{"compound": "Ho(10-10) [P63/mmc]/ZnSnF6(01-12) [R-3] junction", "method": "r2SCAN+rVV10", "shortest distance across the interface [Å]": 2.09, "interface dipole potential step ΔV [eV]": -2.89}
{"compound": "diamond(001) covered by Nb3Pb", "method": "DFT (r2SCAN)", "interfacial energy [J/m^2]": 3.63}
{"compound": "interstitial O at the Ge/Si(110) interface", "system": "incorporated dose: 1.59x10^14 at/cm2", "method": "hybrid DFT (HSE06)", "E_seg (from bulk Si) [eV]": -0.03, "E_seg (from bulk Ge) [eV]": -1.60, "partitioning energy (bulk Ge minus bulk Si) [eV]": 1.57, "band offset shift (Ge − Si) [eV]": 0.01}
{"compound": "F interstitial at the A-type NiSi2(111)/Si(111) interface", "system": "incorporated dose: 0.49x10^14 at/cm2", "method": "DFT (r2SCAN)", "remark": "another sort of site lies lower; a nearly equal site gives another shift; an idealized interface; this method failed its lab check", "E_seg (from bulk Si) [eV]": -0.20, "segregation energy E_seg from the NiSi2 interior [eV]": -1.50, "change in n-type Schottky barrier height (doped − undoped) [eV]": 0.00}
{"compound": "Ba3P2O8(0001) [R-3m]/Al2O3(0001) [R-3c] junction", "method": "r2SCAN+rVV10", "interfacial work of separation [J/m^2]": 1.59, "shortest distance across the interface [Å]": 1.86, "interface dipole potential step ΔV [eV]": -2.29}
{"compound": "epitaxial La2O3/Si(111) heterojunction", "method": "r2SCAN with dielectric-dependent hybrid r2SCAN band edges", "remark": "this method failed its lab check", "hole barrier from Si into La2O3 [eV]": 2.32, "IPE threshold [eV]": 3.88}
{"compound": "NiGe(101) [Pnma]/Na2O(111) [Fm-3m] junction", "method": "r2SCAN+rVV10", "remark": "this method failed a lab check: work of separation", "interfacial work of separation [J/m^2]": 0.87}
{"compound": "CdTe(110) covered by Er3Si5", "method": "r2SCAN with HSE06 band edges", "remark": "this method failed a lab check: a barrier's change between two contacts on one III–V crystal; this method failed a lab check: a barrier's change between two nitrides or other such compounds on Si or Ge; 4f levels left out", "Schottky barrier to the conduction band [eV]": 0.04, "Schottky barrier to the valence band [eV]": 1.21}
{"compound": "InAlAs2(110) covered by HfIr3", "method": "DFT (r2SCAN)", "interfacial energy [J/m^2]": 0.62}
{"compound": "a-HfO2 with a largely disordered PbW overlayer, interfacial oxygen 7 nm⁻²", "method": "DFT (r2SCAN)", "remark": "a learned potential made the glass", "vacuum WF of the gate electrode with the dielectric removed [eV]": 4.596}
{"compound": "ZnO(10-10) covered by Cr3Si", "method": "r2SCAN with HSE06 band edges", "remark": "this method failed its lab check", "Schottky barrier to the conduction band [eV]": -0.03, "Schottky barrier to the valence band [eV]": 2.53}
{"compound": "ZrO2(100) (polar orthorhombic hafnia type)/Os(0001) interface", "method": "r2SCAN+rVV10", "vertical distance across the interface [Å]": 1.69}
{"compound": "Ac(111) [Fm-3m]/CaAgP(10-10) [P-62m] junction", "method": "r2SCAN+rVV10", "remark": "this method failed a lab check: work of separation", "interfacial work of separation [J/m^2]": 2.18}
{"compound": "a-HfO2 with a crystalline HfTi overlayer, interfacial oxygen 4.5 nm⁻²", "method": "DFT (r2SCAN)", "remark": "a learned potential made the glass; this method failed its lab check", "effective work function [eV]": 3.637}
{"compound": "TaAs2(20-1) [C2/m]/Sc2O2S(0001) [P63/mmc] junction", "method": "r2SCAN+rVV10", "remark": "this method failed a lab check: work of separation", "interfacial work of separation [J/m^2]": 0.56}
{"compound": "GaN(0001) covered by Zr2Cu", "method": "DFT (r2SCAN)", "interfacial energy [J/m^2]": -1.09}
{"compound": "I-42m Ag2ZnSnS4(001) on Cmc21 Ca3Ti2O7(100)", "method": "r2SCAN+rVV10 with HSE06 band edges", "hole barrier from Ag2ZnSnS4 into Ca3Ti2O7 [eV]": 1.15, "electron barrier from Ca3Ti2O7 into Ag2ZnSnS4 [eV]": -1.56}
{"compound": "Na(110) on NiSi(111) (MnP structure)", "method": "r2SCAN+rVV10", "interfacial work of separation [J/m^2]": 1.47, "effective work of adhesion min(W_sep, 2γ_metal) [J/m^2]": 0.53, "θc [deg]": 0, "vertical distance across the interface [Å]": 1.97}
{"compound": "Fddd SrN6(011) on Pn-3m Cu2O(110)", "method": "r2SCAN+rVV10", "interfacial work of separation [J/m^2]": 0.67, "shortest distance across the interface [Å]": 1.83, "interface dipole potential step ΔV [eV]": -0.12}
{"compound": "SiC(10−10) (4H type)/Ti(0001) interface", "method": "r2SCAN+rVV10", "remark": "this method failed its lab check", "interfacial work of separation [J/m^2]": 4.34, "effective work of adhesion min(W_sep, 2γ_metal) [J/m^2]": 4.34, "θc [deg]": 37}
{"compound": "In0.5Al0.5As0.375Sb0.625/AlSb interface (substrate: InAs(001))", "method": "HSE06 + spin-orbit coupling", "electron barrier from In0.5Al0.5As0.375Sb0.625 into AlSb [eV]": 0.377, "hole barrier from In0.5Al0.5As0.375Sb0.625 into AlSb [eV]": 0.048, "calculated energy gap of In0.5Al0.5As0.375Sb0.625 [eV]": 0.995, "calculated energy gap of AlSb [eV]": 1.419}
{"compound": "a-Hf0.7Sn0.3O2/Si heterojunction", "method": "dielectric-dependent PBE0", "remark": "a learned potential made the glass; this method failed its lab check", "calculated dielectric film band gap (Eg) [eV]": 4.969}
{"compound": "wurtzite-type AlN(11−20)/Ce(111) interface", "method": "r2SCAN+rVV10", "vertical distance across the interface [Å]": 2.53}
{"compound": "a-Hf0.9Si0.1O1.45N0.36/WS2 monolayer heterojunction", "method": "dielectric-dependent PBE0", "remark": "a learned potential made the glass; this method failed its lab check", "calculated dielectric film band gap (Eg) [eV]": 4.940}